First-principles data

| Compound | Symmetry | Case | Theory | Remark | Result |
|---|---|---|---|---|---|
| silicon (Si) | Fd-3m | substitutional Ta on the Si site at the Lomer dislocation core, Burgers vector 1/2⟨110⟩, line along ⟨110⟩, glide plane (001), core structure: 5/7 ring, one defect per 15.4 Å of line | r2SCAN | the crystal between the cell's cores is strongly sheared | d_NN(Ta), bulk, q = 0 2.50 Å; net charge on the tantalum atom from Löwdin population analysis, for the bulk defect with total charge 0 0.65 e; Hirshfeld magnetic moment of Ta in the bulk in charge state 0 0.65 Bohr magnetons; relaxation volume Ω_rel in the bulk for charge state 0 9.9 Å3 |
| Ta interstitial in a-Al2O3 | - | q = +1, ensemble mean over amorphous models, lowest-energy site in each | r2SCAN | this method missed its lab check; a learned potential made the glass | nearest-neighbor distance of Ta 2.01 Å |